Formula	Space group	System	Theory	Result
scheelite-type calcium tungsten oxide	-	-	r2SCAN	depth of the hole polaron level 1.65 eV; self-trapping energy EST of a hole 0.457 eV
PrMnGe	P4/nmm	(103) surface	r2SCAN	vacuum work function 3.2 eV
LiNb8O14	Pmc21, #26	-	r2SCAN	formation energy -2.6 eV atom⁻¹
AgRhS2	R3m	-	r2SCAN	electronic contribution to the dielectric constant from r2SCAN 14.50
Sc3AsS2	Immm, #71	(103) facet	r2SCAN	vacuum work function 3.1 eV
CsBaBi	Pnma, #62	-	r²SCAN+rVV10	formation energy -0.9 eV atom⁻¹
TaVC	P3m1	(01-13) surface	r²SCAN+rVV10	surface energy γ 3.4 J m⁻²
MgSc2O4	Fd-3m, #227	(310) facet	r2SCAN	surface energy γ 1.6 J m⁻²